Pt₂Si [P31m, trigonal], Ta on the Pt site (Ta_Pt) (11-fold site), 1 out of 18
functional: PET-MAD-S 1.6 (machine-learned potential)
substitution energy E_sub: 0.28 eV

FeGa [R3̄m, rhombohedral], Ru on the Fe site (Ru_Fe) (site 1 of 3), 1 out of 13
functional: HSE06
substitution energy E_sub: -0.58 eV

tetragonal CuRh₂O₄, Cl on the O site (Cl_O), 1 out of 16
functional: SevenNet-l3i5 (machine-learned potential)
substitution energy E_sub: 1.31 eV

TiSnTaSe₆ [P3m1, trigonal], I on the Se site (I_Se) (site 6 of 6), 1 out of 24
functional: r2SCAN+D3(BJ)
substitution energy E_sub: -0.11 eV